[r2SCAN] CdCa17Sr9O27 (11-20) surface (space group R3m, No. 160): surface energy = 1.46 J m⁻²
[r²SCAN+rVV10] GaNbZr (001) surface (space group I4/mmm, No. 139): surface energy = 1.85 J m⁻²
[r2SCAN] perovskite cerium scandate (remark: the magnetic order is undecided): magnetic moment per atom = 0.20 Bohr magnetons per atom
[r2SCAN] C40 niobium disilicide, O_i defect: E_b of one added O atom = 0.44 eV, relaxation volume Ω_rel of an interstitial oxygen atom = 7.5 Å^3, difference in total cell magnetic moment (with minus without one interstitial O atom) = 0.00 μB